gaseous Ta(NtBu)H3⁻, doublet, anion of: (tert-butylimido)trihydridotantalum by ωB97X-D3(BJ) => lowest net Hirshfeld spin on a single-atom hydrogen ligand of the tantalum center 0.01, maximum Hirshfeld atomic spin population among the single-atom H ligands at the Ta centre 0.04